DFT results

| formula | space group | system | functional | remark | result |
|---|---|---|---|---|---|
| baddeleyite (ZrO₂) | - | Si_Zr-Cl_O, charge 0, spin 1/2, on the O site with 3 Zr at a mean 2.09 Å, about C1 symmetry, nucleus: Zr with 6 O at 2.11 to 2.30 Å and 1 Cl at 2.54 Å, with the most spin | r2SCAN on HSE06 geometries | hardly checked against measurements for such a metal; this charge is never the stable one; much of the isotropic part may be the PAW potential's error; the isotropic part is numerically unsure by about 3 MHz; the orbital term is left out, and may be large; the isotropic part lacks core polarization; in a test radical the isotropic part was over 25% off the all-electron value | ⁹¹Zr Fermi contact term A_iso 42.9 MHz |
| HfI₃(ads) on HfN(100) with Hf/N termination | - | - | r2SCAN+rVV10//rev-vdW-DF2 | the same calculation in rev-vdW-DF2 missed its lab check | adsorption energy ΔE_ads (exothermic negative) -5.15 eV; formation energy (reference species: Hf(s), HI(g), H₂(g)) -7.54 eV |
| clean TiN(100) | - | reaction SiH2I2 → SiH2I* + I* (dissociative adsorption), 1.16 nm² cell | rev-vdW-DF2//r2SCAN+rVV10 | r2SCAN+rVV10 missed its lab check on barriers; a barrierless path may exist; its electronic state is in doubt | surface reaction barrier from the adsorbed reactant, E_act 0.09 eV; ΔE‡ measured from the infinitely separated reactants -2.10 eV; activation energy for the back reaction 0.05 eV |
| polar Pca2_1 HfO₂(001) slab between the (110) faces of two molybdenum electrodes shorted together | - | 8 cation planes thick, bcc Mo strained to fit the film, abrupt single-domain model, polarization counted from cubic fluorite | TASK on r2SCAN+rVV10 geometries | not checked against measurements | out-of-plane electric field in the film (negative when opposite to the polarization) 2.7 MV/cm |
| freestanding ZrO₂ membrane with (111) faces and 6 cation layers, derived from the polar oIII polymorph (Pca2_1) | - | polar axis c, with 1 × (OH⁻ added on the positive face and H⁺ added on the negative face), doped with 2 Gd for Zr and 1 O vacancy per 46 Å² cell, dopants in the outermost cation layer at the polarization's positive face | one-shot HSE06 on r2SCAN+rVV10 orbitals and geometries | not checked against measurements; includes a lasting rearrangement of the host; sensitive to the arrangement of H; the k-mesh can miss a band edge; 4f levels left out | ionization energy (IE) of the surface toward which the polarization points 6.70 eV; IE of the P⁻ face 7.06 eV; χ (P⁺ surface) 1.19 eV; E_vac − E_CBM at the negative polar face 1.55 eV; calculated energy band gap (counting any surface states) 5.5 eV |
| diffusive transport of copper along the Al(111)/TiN(111) coincidence interface (TiN terminated by N) | - | matched at 13:12 surface cells, rotated by 16.1°, TiN strained by -1.7% and -1.7% | PBEsol | the same calculation in r2SCAN missed its lab check; an idealized interface; the clean interface may be only metastable | segregation energy relative to the most stable site in bulk Al (negative = favourable) -0.27 eV |
| unsupported (112̄0) film of hexagonal (P-3m1) La₂O₃, 9 cation layers thick | - | indexed on a 3.9 × 3.9 × 6.1 Å cell, bare | one-shot HSE06 on r2SCAN+rVV10 orbitals and geometries | this method missed its lab check; the k-mesh can miss a band edge | ionisation energy from the bulk band edge (mean of both faces) 5.08 eV |
| TiSi₂(111) surface reaction SiH₃CH₃* → SiH₂CH₃* + H* (C54 structure, Si-terminated slab, 17.6 at./nm² of preadsorbed Ti) | - | 1.36 nm² cell | harmonic transition-state theory on rev-vdW-DF2 | this method missed its lab check on clean surfaces' barriers; the program warned about an electronic state | log10 of the reaction probability per incident gas molecule at 300 °C 0.0 |
| Ru(acac)2(CO)₂* → Ru(CH₃C(O)CHC(CH₂)O)(acac)(CO)₂* + H* (acac = acetylacetonate) on Ru(0001) with a preadsorbed CO layer of 5.7 per nm² | - | 1.59 nm² cell, acac: acetylacetonate | optB88-vdW//rev-vdW-DF2 | the same calculation in rev-vdW-DF2 missed its lab check on clean surfaces' barriers | E_TS − E_IS, with the adsorbed reactant as initial state 0.01 eV; ΔE_TS relative to the clean surface (gas-phase reference for both) 0.05 eV |
| Si dangling bond (backed by two Si and one O) with added F near the interface of SiO2 on Si0.75Ge0.25(001) strained to Si | - | 0.8 Å into the Si0.75Ge0.25 from interface 2 | HISS | one site in one model; the site was built around H, so may be tight; a lower structure may be missing; not checked against measurements | binding energy with respect to atomic F (positive = exothermic binding), q = 0 → 0 5.74 eV; F binding energy E_b (free-atom reference, E_F at the Si₀.₇₅Ge₀.₂₅ VBM, positive = bound) 5.31 eV; E_b vs. free F atom (E_F = E_v + E_g/2 in Si₀.₇₅Ge₀.₂₅, > 0 if bound) 5.74 eV; BE w.r.t. free F atom (positive = bound, E_F at Si₀.₇₅Ge₀.₂₅ CB edge) 5.74 eV |
| 4H-SiC | P63mc | Ti on Si's site next to interstitial O, 4H polytype, charge +1, spin 1/2, on the quasi-cubic site of Si, about Cs symmetry, nucleus: Si with 1 O at 1.69 Å and 3 C at 1.83 to 1.86 Å, 2.67 Å from the atom with the most spin | r2SCAN on HSE06 geometries | - | Voronoi spin population of the atom 0.012 electrons |
| antipolar orthorhombic (Pbca) ZrO2 with Mg on 6.25% of the cation sites and compensating vacancies on 3.12% of the O sites | - | clamped to the polar phase's (111) plane at +2% biaxial strain, in its own lowest orientation, one quasi-random Zr30Mg2O62 cell | HSE06 on r2SCAN+rVV10 geometries | not checked against measurements | total energy minus that of the monoclinic film 19.7 meV per formula unit |
| the aqueous cleavage of the Si-Si bond of SiH(SiH3)2-SiH3 (a cluster model of silicon) by water | - | no further explicit waters, etchant at 1 mol/L, direct path with no adduct | ωB97M-V/C-PCM//B3LYP-D4 | this method missed its lab check; the change with temperature is unreliable | log10 of the per-bond transition state theory rate in s⁻¹ at 80 °C in pure H2O -15.0; log10 of the per-bond transition state theory rate in s⁻¹ at 160 °C in pure H2O -10.7 |
| the gas-phase dissociation VCl3(OtBu)⁻ → VCl2(OtBu)⁻ + Cl | - | - | ωB97M-V//ωB97X-D3(BJ) | not checked against measurements | energy change on dissociation at 0 K 4.30 eV |
| MoSSe homobilayer with atomic sequence Se-Mo-S-S-Mo-Se from the bottom, stacked midway between AbA BcB and AbA CaC | - | at -2% biaxial strain, sites lettered from the bottom, anions in capitals | HSE06-D3(BJ) on r2SCAN+rVV10 geometries | not checked against measurements; sensitive to the layer spacing, which this method didn't relax | E − E(AbA BcB) 26.04 meV per unit cell |
| the reaction Cu(P(CH3)3)Cp(g) + 1/2 HCOOH(g) → Cu(s) + CpH(g) + P(CH3)3(g) + 1/2 CO2(g) | - | - | rev-vdW-DF2 | this method missed its lab check, putting depositions too far uphill | electronic energy change of the reaction, ΔE -0.35 eV; ΔG at 200 °C with each gas at 1 bar -1.01 eV; ΔG at 300 °C with each gas at 1 bar -1.13 eV; ΔG at 400 °C with each gas at 1 bar -1.24 eV |
| amorphous In-Ga-Zn-O (In:Ga:Zn = 1:2:1) | - | Ga atom (bonded to 4 O; 3.75 Å from the defect) at an O vacancy (charge 0; the missing O was bonded to 1 In and 2 Ga; nearest metals Ga at 1.6 Å, In at 1.9 Å, Ga at 2.4 Å, Zn at 2.8 Å and In at 3.6 Å) | r2SCAN | such values missed their lab check; a learned potential made the glass | C_Q (e²qQ/h) of ⁷¹Ga 18.0 MHz; electric field gradient asymmetry parameter 0.34 |
| reaction NiCl₂* + H* → NiCl* + HCl* on Al/Ni-terminated NiAl(110) precovered with 12.8 H per nm² | - | 0.94 nm² cell | rev-vdW-DF2 | this method puts whole depositions too far uphill; the layer rearranges into a higher form than its reference, and a lower one may exist | reaction energy at infinite separation of the adsorbed species 0.75 eV |
| the reaction CoH(PF3)4(g) + 4 N2O(g) → Co(s) + 4 POF3(g) + 1/2 H2(g) + 4 N2(g) | - | - | rev-vdW-DF2 | this method missed its lab check, putting depositions too far uphill | electronic energy change of the reaction, ΔE -10.09 eV; ΔG at 200 °C with each gas at 1 bar -12.68 eV; ΔG at 300 °C with each gas at 1 bar -13.16 eV; ΔG at 400 °C with each gas at 1 bar -13.64 eV |
| amorphous In-Ga-Zn-O (In:Ga:Zn = 2:1:3) | - | O atom (bonded to 2 In and 2 Zn; 3.16 Å from the defect) at an O vacancy holding one H (charge +1; as H on metal; the missing O was bonded to 3 In and 1 Zn; nearest metals In at 2.0 Å, Zn at 2.3 Å, In at 2.4 Å, In at 2.5 Å and Zn at 2.8 Å) | HSE06 on r2SCAN geometries | such values missed their lab check; a learned potential made the glass | electric quadrupole coupling constant C_Q of the O-17 nucleus -2.18 MHz |
| [Cu(C₆H₅O₃)(H₂O)₄]⁺(aq) | - | octahedral, doublet, ligand bound by 1 carbonyl O and 1 phenolic O; ligand, in any protonation state: maltolate | ωB97M-V/SMD//B3LYP-D4 with no outer waters | - | highest occupied molecular orbital (HOMO) energy -8.369 eV; E_LUMO (possibly a diffuse state) -0.376 eV; gas-to-solution transfer energy (continuum solvent model) -269.9 kJ/mol; dipole moment about the center of mass 4.07 D |
| reaction cyclo[CCCHCHCHCH]* → cyclo[CCCCHCHCH]* + H* on Si-terminated tetragonal WSi2(112) precovered with 14.5 Si per nm² | - | 1.24 nm² cell | r2SCAN+rVV10//rev-vdW-DF2 | the same calculation in rev-vdW-DF2 missed its lab check on clean surfaces' barriers; the surface itself rearranges; the layer rearranges into a lower form than its reference; the barrier may be far too high, as the path may not begin at the reactant's lowest pose; the search may have missed a lower arrangement of the layer | reverse barrier height, E_b,rev, from products at infinite separation on the surface 2.22 eV |
| diamond cubic Si | - | Se_Si-As_Si, charge 0, spin 1/2, about C3v symmetry, nucleus: Si with 4 Si at 2.35 to 2.36 Å, 3.86 Å from the atom with the most spin, mean of 3 alike | DD-PBE0 on HSE06 geometries | probably depends on the cell's size | Voronoi spin population of the atom 0.010 electrons |
| zinc-blende InP | F4̄3m | Si_In-O_P, charge 0 | r2SCAN | such values missed their lab check, which had only other elements; one k-point can split like atoms by about 0.3 eV | In 3d XPS binding energy shift from the pristine host (initial-state approximation, one atom 4.3 Å away from the defect center) 0.15 eV; P 2p XPS binding energy shift from the pristine host (initial-state approximation, one atom 4.8 Å away from the defect center) 0.11 eV; initial-state P 2p core-level shift (CLS) in binding energy vs. pristine bulk, mean over 2 atoms 5.3 Å from the defect centre -0.23 eV; In 3d XPS binding energy shift from the pristine host (initial-state approximation, one atom 5.3 Å away from the defect center) 0.24 eV; In 3d XPS binding energy shift from the pristine host (initial-state approximation, one atom 6.2 Å away from the defect center) -0.21 eV |